Computed values

An O atom (bonded to 1 In, 1 Ga and 2 Zn at 1.87 to 2.20 Å) in amorphous InGaZnO4 (cooled at 3 K/ps) (defect-free, quenched sample 7) was studied in LAK on r2SCAN geometries (remark: such values missed their lab check; a learned potential made the glass), where its NQCC C_Q for ¹⁷O equals -2.81 MHz.